{"formula": "Li4B3C5", "sg": "Pmm2, #25", "case": "element: C", "xc": "r²SCAN, with a core hole", "site-averaged carbon 1s XPS binding energy calculated with a core hole [eV]": 283.75, "span of 1s XPS binding energies over all carbon sites [eV]": 2.13}